Calculated properties

Sc$_4$PdZnAl$_2$ (R$\bar{3}$m, No. 166), neutral Sc$_{\mathrm{Zn}}$ defect, 32-atom host supercell, chemical potentials taken from the elemental phases | PET-MAD-S 1.6 (machine-learned potential) | defect formation energy: 1.2 eV
Ge$_4$Bi$_3$InTe$_{10}$ (Pm, No. 6), neutral V$_{\mathrm{Te}}$ defect (site 5 of 10), 36-atom host supercell, chemical potentials taken from the elemental phases | DFT (LDA) (remark: doubtful: it includes the strain energy of another functional's geometry) | defect formation energy: 1.6 eV
Ca$_3$LaY$_3$Te$_8$ (R$\bar{3}$m, No. 166), neutral Te$_{\mathrm{Ca}}$ defect, 30-atom host supercell, chemical potentials taken from the elemental phases | MS0 (remark: doubtful: it includes the strain energy of another functional's geometry) | defect formation energy: 2.5 eV
ZrTiSi (P31m), neutral Si-on-Ti antisite, 27-atom cell, from the pure elements | DFT-PBEsol | defect formation energy: 0.5 eV
NaGeCl$_3$ (R3c, No. 161), neutral V$_{\mathrm{Cl}}$ defect, 30-atom host supercell, chemical potentials taken from the elemental phases | DFT (r2SCAN) | defect formation energy: 3.3 eV
Ag3GaBi3S8 (R-3m), neutral Ga interstitial, 30-atom cell, from the pure elements | DFT (r2SCAN) | defect formation energy: -0.9 eV
Ga$_3$Al$_3$NAs$_5$ (Pm, No. 6), neutral Ga$_{\mathrm{Al}}$ defect (next to 1 N), 24-atom host supercell, chemical potentials taken from the elemental phases | PET-OMAD-S (machine-learned potential) | defect formation energy: 0.6 eV
Cs$_2$AuBi (Cmcm, No. 63), neutral Au$_{\mathrm{Cs}}$ defect, 32-atom host supercell, chemical potentials taken from the elemental phases | DFT-PBEsol | defect formation energy: 1.1 eV
scheelite-type BaWO$_4$, neutral V$_{\mathrm{W}}$ defect, 24-atom host supercell, chemical potentials taken from the elemental phases | DFT (LDA) (remark: doubtful: it includes the strain energy of another functional's geometry) | defect formation energy: 17.9 eV
NbRu$_3$Si$_2$ (P4/mmm, No. 123), neutral Ru$_{\mathrm{Si}}$ defect, 24-atom host supercell, chemical potentials taken from the elemental phases | PET-OMat-S (machine-learned potential) | defect formation energy: 2.4 eV
ScRu6P4 (P-6m2), neutral H interstitial, 33-atom cell, from the pure elements | DFT (r2SCAN) | defect formation energy: 0.4 eV
CuAlGe (F$\bar{4}$3m, No. 216), neutral Cu$_{\mathrm{Al}}$ defect, 24-atom host supercell, chemical potentials taken from the elemental phases | optB86b-vdW (remark: doubtful: it includes the strain energy of another functional's geometry) | defect formation energy: 0.4 eV
W$_3$VS$_5$Se$_3$ (P3m1, No. 156), neutral H$_{\mathrm{i}}$ defect, 36-atom host supercell, chemical potentials taken from the elemental phases | rVV10 | defect formation energy: 0.0 eV
RbAlSbH (R3m, No. 160), neutral V$_{\mathrm{H}}$ defect, 32-atom host supercell, chemical potentials taken from the elemental phases | PET-OMat-S (machine-learned potential) | defect formation energy: 1.0 eV
Al$_8$As$_3$Sb$_5$ (Pm, No. 6), neutral V$_{\mathrm{Al}}$ defect (site 4 of 6), 64-atom host supercell, chemical potentials taken from the elemental phases | DFT-PBEsol (remark: doubtful) | defect formation energy: 2.7 eV
Ba$_2$YAg$_3$Bi$_4$ (P$\bar{4}$m2, No. 115), neutral V$_{\mathrm{Ag}}$ defect (5-fold site), 30-atom host supercell, chemical potentials taken from the elemental phases | hybrid DFT (HSE06) (remark: doubtful: it includes the strain energy of another functional's geometry) | defect formation energy: -0.2 eV
Sb$_4$STe$_5$, neutral V$_{\mathrm{Sb}}$ defect (next to 2 S and 4 Te) in a sheet, 40-atom host supercell, chemical potentials taken from the elemental phases | DFT (LDA) (remark: doubtful: it includes the strain energy of another functional's geometry) | defect formation energy: 1.6 eV
MgPb$_2$SnTe$_4$ (P2/m, No. 10), neutral V$_{\mathrm{Mg}}$ defect, 32-atom host supercell, chemical potentials taken from the elemental phases | PET-OMAD-S (machine-learned potential) | defect formation energy: 1.9 eV
Ag$_2$In$_3$Bi (Fmm2, No. 42), neutral Bi$_{\mathrm{In}}$ defect (next to 4 Ag, 3 Bi and 8 In), 36-atom host supercell, chemical potentials taken from the elemental phases | hybrid DFT (HSE06) (remark: doubtful: it includes the strain energy of another functional's geometry) | defect formation energy: 0.3 eV
CaLa$_2$Bi$_9$ (P4/mmm, No. 123), neutral Bi$_{\mathrm{i}}$ defect, 24-atom host supercell, chemical potentials taken from the elemental phases | DFT-PBEsol | defect formation energy: 2.0 eV
La$_2$Ir$_3$RhGe$_4$ (P$\bar{4}$m2, No. 115), neutral H$_{\mathrm{i}}$ defect, 30-atom host supercell, chemical potentials taken from the elemental phases | hybrid DFT (HSE06) (remark: doubtful: it includes the strain energy of another functional's geometry) | defect formation energy: 0.3 eV
TaTe2H (R3m), neutral H interstitial, 28-atom cell, from the pure elements | DFT (LDA) (remark: doubtful: it includes the strain energy of another functional's geometry) | defect formation energy: 1.5 eV
NiAu2In (P4/mmm), neutral Ni-on-In antisite, 32-atom cell, from the pure elements | DFT (LDA) (remark: doubtful: it includes the strain energy of another functional's geometry) | defect formation energy: 1.2 eV
CuSiF6 (P-1), neutral F interstitial, 32-atom cell, from the pure elements | DFT (r2SCAN) (remark: doubtful) | defect formation energy: 1.5 eV
Ru4Zn2SnGe (P4/mmm), neutral Zn vacancy (14-fold site), 32-atom cell, from the pure elements | hybrid DFT (HSE06) (remark: doubtful: it includes the strain energy of another functional's geometry) | defect formation energy: 2.9 eV
La$_2$AgSi (P2$_1$/m, No. 11), neutral V$_{\mathrm{Ag}}$ defect, 32-atom host supercell, chemical potentials taken from the elemental phases | DFT (LDA) (remark: doubtful: it includes the strain energy of another functional's geometry) | defect formation energy: 1.1 eV
Sc$_3$O (P6$_3$/mcm, No. 193), neutral Sc$_{\mathrm{i}}$ defect, supercell of 24 atoms, under oxygen-rich conditions | mBEEF (remark: doubtful: it includes the strain energy of another functional's geometry) | defect formation energy: 5.2 eV
Sc6CuTe2 (P-62m), neutral Te vacancy, 27-atom cell, from the pure elements | DFT-PBEsol | defect formation energy: 4.3 eV
MgAl2Se4 (I-4), neutral Se vacancy, 56-atom cell, from the pure elements | hybrid DFT (HSE06) (remark: doubtful: it includes the strain energy of another functional's geometry) | defect formation energy: 3.6 eV
Ca$_2$TiIr$_3$ (P6$_3$/mmc, No. 194), neutral V$_{\mathrm{Ti}}$ defect, 36-atom host supercell, chemical potentials taken from the elemental phases | optB88-vdW (remark: doubtful: it includes the strain energy of another functional's geometry) | defect formation energy: 3.2 eV
RhCu$_4$ (I4/m, No. 87), neutral O$_{\mathrm{i}}$ defect, supercell of 30 atoms, under rhodium-rich conditions | AM05 (remark: doubtful: it includes the strain energy of another functional's geometry) | defect formation energy: 0.2 eV
In4Ga4Se7Te (P1), neutral Se vacancy (site 7 of 7), 32-atom cell, from the pure elements | MACE-MPA-0+D3(BJ) (machine-learned potential) | defect formation energy: 2.5 eV